orthorhombic Ca1 Ga2 O5 Pt1 (space group No. 63); r2SCAN meta-GGA; calculated least direct gap 2.74 eV
Cu2FeF6 (space group P-1); r2SCAN+U; calculated least direct gap 0.38 eV
monoclinic Ca1 Ga2 Mg2 N4 (space group No. 8); HSE06 hybrid DFT; calculated least direct gap 2.87 eV
cubic Ag3 F1 O4 Se1 (space group No. 215); HSE06 hybrid DFT; calculated least direct gap 2.93 eV; calculated band gap with spin-orbit coupling 1.95 eV
triclinic Cl12 Cs1 Ga3 Te8 (space group No. 1); HSE06 hybrid DFT; calculated least direct gap 1.46 eV; calculated band gap with spin-orbit coupling 1.45 eV
orthorhombic Co1 Mg1 S3 Sn1 (space group No. 62); r2SCAN meta-GGA; calculated least direct gap 1.22 eV
orthorhombic Mn2 O5 Y2 (space group No. 62); HSE06 hybrid DFT; calculated least direct gap 3.05 eV; density 4.89 g/cm³
AuInTe2 (space group I-42d); HSE06 hybrid DFT; calculated least direct gap 0.05 eV
monoclinic Cu1 Pd2 Rb2 S4 (space group No. 12); HSE06 hybrid DFT; calculated least direct gap 1.59 eV
ZnMn3Te4 (space group I-42m); HSE06 hybrid DFT; calculated least direct gap 2.79 eV
monoclinic diarsenic triselenide (space group No. 12); HSE06 hybrid DFT; calculated least direct gap 1.14 eV [experimental value: As2Se3 (phase not stated): smallest direct gap = 2.0 eV (single crystal, 300 K, optical absorption)]
monoclinic Fe1 Mo1 O3 (space group No. 12); HSE06 hybrid DFT; calculated least direct gap 1.06 eV; density 5.72 g/cm³
tetragonal Mg1 Mn3 Te4 (space group No. 129); HSE06 hybrid DFT; calculated least direct gap 1.09 eV; calculated band gap with spin-orbit coupling 0.53 eV
triclinic I4 K1 P3 (space group No. 2); HSE06 hybrid DFT; calculated least direct gap 2.34 eV; calculated band gap with spin-orbit coupling 2.20 eV
orthorhombic O7 Ti2 W1 (space group No. 65); r2SCAN+rVV10; calculated least direct gap 1.41 eV
NaTh2B3N6 (space group P-1); r2SCAN+rVV10; calculated least direct gap 2.70 eV